ωB97X-D3(BJ) predicts that the reaction of ScCl3 with Si2H6 to form Sc(SiH3)Cl2 and SiH3Cl in the gas phase has a distance between the newly bonded Sc and Si atoms in the first product of 2.68 Å, a Sc–Si Mayer bond order in the first product (new bond) of 0.94, a charge on Sc in the first product from Hirshfeld population analysis of 0.65 e, a newly formed Si–Cl bond distance in product 2 of 2.05 Å, a Mayer bond order of the new Si-Cl bond in the second product of 1.13 and a partial atomic charge of silicon in the second product (Hirshfeld method) of 0.34 e.
PBE0-D3(BJ) gives gaseous Sc(SiMe3)Cl2 a r(Sc-Si) between the central atom and the ligand of 2.715 Å, a r(Sc-Cl) between the central atom and the ligand of 2.282 Å, an IAO net atomic charge on the central scandium atom of 1.22 e and a central-atom Sc charge from Bader charge analysis of 1.82 e.